Simulation summary

SrGa2O4 (strontium gallate) [I-42d, No. 122], V_Sr^{0}, 28-atom cell
functional: LDA
net spin magnetization integrated over the cell: 1.999 μ_B
maximum site-projected spin moment: 0.159 μ_B

Ga4Al2P3Sb3 [Pm], neutral Sb vacancy (next to 1 Al and 3 Ga), 24-atom cell
functional: SCAN+rVV10
remark: doubtful: the moment doesn't fit the electron count, so bands are partly filled on this k-mesh
net spin magnetization integrated over the cell: 0.535 μ_B
maximum site-projected spin moment: 0.069 μ_B

In2HfSe3 [P2_1/m, No. 11], Hf_i^{0}, 48-atom cell
functional: r2SCAN+rVV10
remark: doubtful: the moment doesn't fit the electron count, so bands are partly filled on this k-mesh
net spin magnetization integrated over the cell: 0.768 μ_B
maximum site-projected spin moment: 0.201 μ_B

Cs2InCrI6 [Fm-3m, No. 225], V_Cs^{0}, 40-atom cell
functional: PBEsol
remark: not the ground state; doubtful: the moment doesn't fit the electron count, so bands are partly filled on this k-mesh
net spin magnetization integrated over the cell: 12.72 μ_B
maximum site-projected spin moment: 3.112 μ_B

ZnO2 [Pa-3], Re substituting for Zn, 1 in 8
functional: PBE0
net spin magnetization integrated over the cell: 7 μ_B
maximum site-projected spin moment: 0.814 μ_B

Rb2Ba3Cu2Sb2S10 [C2/m], neutral Sb-on-S antisite (next to 1 Cu and 1 S), 38-atom cell
functional: vdW-DF-cx
net spin magnetization integrated over the cell: 0.998 μ_B
maximum site-projected spin moment: 0.469 μ_B

Cu2MnSiS4 [Pmn21], Sb substituting for S (site 2 of 3), 1 in 16
functional: r2SCAN+rVV10
net spin magnetization integrated over the cell: 19 μ_B
maximum site-projected spin moment: 4.316 μ_B

monoclinic hafnium(IV) oxide, Mg_Hf, 25% Mg
functional: PBEsol
net spin magnetization integrated over the cell: 2 μ_B
maximum site-projected spin moment: 0.537 μ_B